Computed values

[HSE06 + Boltzmann transport with a constant mean free path] SrAg2Si2 in I4/mmm, r2SCAN structure (remark: not checked against measurements): three-axis-averaged transverse orbital Δρ/ρ(0) at Bℓ = 100 T nm (ℓ the mean free path) = 0.43 %, three-axis-averaged transverse orbital Δρ/ρ(0) at Bℓ = 1000 T nm (ℓ the mean free path) = 19 %, ordinary (orbital) longitudinal magnetoresistance averaged over three axes at a field–mean-free-path product of 100 T nm = 0.25 %, ordinary (orbital) longitudinal magnetoresistance averaged over three axes at a field–mean-free-path product of 1000 T nm = 12 %
[optB86b-vdW on r²SCAN geometries] CoSi2 in Fm-3m, Mo migration by the interstitial mechanism (remark: not checked against measurements): barrier to long-range 3D migration = 2.78 eV, solution energy at the highest saddle point, relative to bulk Mo = 3.11 eV